compound & symmetry & system & observed & theory & result \\
\hline
trigonal Mg$_2$MnO$_3$ & P$\bar{3}$m1, #164 & - & - & r2SCANh & magnetic moment 0.00 μB/atom \\
tetragonal Ho$_5$Pd$_2$Bi & I4/mcm, #140 & - & - & r2SCAN & calculated density 10.14 g/cm^3; E$_{compound}$ − E$_{competing}$ phases 0 meV/atom; density of states at the Fermi level 0.69 per eV per atom \\
MnO(OH) & Pmn21 & - & MnO(OH) (manganite, P21/c): density 4.3 g/cm³ (specific gravity) & r2SCAN+rVV10 & calculated density 4.40 g/cm^3; E$_{compound}$ − E$_{competing}$ phases -24 meV/atom; E$_{coh}$ per atom 4.62 eV atom⁻¹ \\
hexagonal K$_3$P & P6$_3$/mmc, #194 & start: r²SCAN & - & GW (G0W0@r2SCAN) & computed VBM–CBM gap 1.12 eV \\
Sc6ZrGe & P-6m2 & - & - & r2SCAN & ΔE$_f$ -0.12 eV atom⁻¹ \\
β-V2N & P-31m & - & formation enthalpy -264.5 kJ/mol (298 K) & r2SCAN & ΔE$_f$ -1.09 eV atom⁻¹ \\
tetragonal Cs$_2$HgF$_4$ & I4/mmm, #139 & - & - & r2SCAN+rVV10 & magnetic moment 0.00 μB/atom \\
RbSiON & Iba2 & - & - & r2SCAN & V/N 14.9 Å³/atom \\
tetragonal Lu$_2$TlPb$_2$ & I4/mmm, #139 & - & - & r2SCAN & magnetic moment 0.00 μB/atom \\
trigonal Sc$_2$Pt$_5$In$_4$ & P3m1, #156 & - & - & r2SCAN & calculated density 12.28 g/cm^3; E$_{compound}$ − E$_{competing}$ phases 33 meV/atom; E$_{coh}$ per atom 5.06 eV atom⁻¹; density of states at the Fermi level 0.40 per eV per atom \\
hexagonal KVBr$_3$ & P6$_3$/mmc, #194 & - & - & r2SCAN+U & calculated density 3.65 g/cm^3; E$_{compound}$ − E$_{competing}$ phases 10 meV/atom \\
CsRbTa2O6 & C2/m & - & - & HSE06 & computed smallest direct gap 5.24 eV \\